First-principles data

HSE06 on r2SCAN+rVV10 geometries predicts that tetragonal (P42/nmc) ZrO2 with La on 6.25% of the cation sites and compensating vacancies on 1.56% of the O sites, with the dopants filling adjacent cation planes in turn, normal to the polar phase's c axis (stress-free, Zr30La2O63 cell) (remark: the same calculation in r2SCAN+rVV10 missed its lab check) has an energy difference from the polar Pca2_1 phase, E − E(Pca2_1) of 1.7 meV per formula unit.
r2SCAN+rVV10 gives La/Mo-codoped HfO2 in the antipolar Pbca phase, 6.25 cation% La and 3.12 cation% Mo (unstressed, disorder represented by a single Hf29La2MoO64 quasirandom cell) (remark: not checked against measurements) an energy difference from the polar Pca2_1 phase, E − E(Pca2_1) of -18.8 meV per formula unit.
r2SCAN+rVV10 predicts that monoclinic (P21/c) ZrO2 with Ti on 12.5% of the cation sites (stress-free, one quasi-random Zr28Ti4O64 cell) (remark: not checked against measurements) has an energy difference from the polar Pca2_1 phase, E − E(Pca2_1) of -38.7 meV per formula unit.
r2SCAN predicts that the antipolar Pbca phase of HfO2 with 6.25% cation-site Sc and 3.12% anion-site F substitution (unstressed, disorder represented by a single Hf30Sc2O62F2 quasirandom cell) (remark: not checked against measurements) has an energy difference from the polar Pca2_1 phase, E − E(Pca2_1) of -14.5 meV per formula unit.
r2SCAN+rVV10 predicts that the antipolar Pbca polymorph of Hf0.5Zr0.5O2 co-substituted with yttrium (6.25% of metal sites) and gallium (6.25% of metal sites) and compensated by oxygen vacancies (3.12% of oxygen sites) (unstressed, disorder represented by a single Hf14Zr14Y2Ga2O62 quasirandom cell) (remark: not checked against measurements) has an energy difference from the polar Pca2_1 phase, E − E(Pca2_1) of 1.6 meV per formula unit.
r2SCAN gives non-polar orthorhombic (Pbcn) Hf0.75Zr0.25O2 with uncompensated vacancies on 3.12% of the O sites (unstressed, disorder represented by a single Hf24Zr8O62 quasirandom cell) (remark: not checked against measurements) an energy difference from the polar Pca2_1 phase, E − E(Pca2_1) of 65.4 meV per formula unit.
LDA predicts that ZrO2, tetragonal, S.G. P42/nmc, cation sites 12.5% In and 12.5% Nb (unstressed, disorder represented by a single Zr24In4Nb4O64 quasirandom cell) (remark: the same calculation in r2SCAN+rVV10 missed its lab check) has an energy difference from the polar Pca2_1 phase, E − E(Pca2_1) of 16.4 meV per formula unit.
r2SCAN+rVV10 predicts that tetragonal P42/nmc HfO2 with Nb substituting 3.12% of the cation sites and N substituting 1.56% of the anion sites (unstressed, disorder represented by a single Hf31NbO63N quasirandom cell) (remark: this method missed its lab check) has an energy difference from the polar Pca2_1 phase, E − E(Pca2_1) of 75.4 meV per formula unit.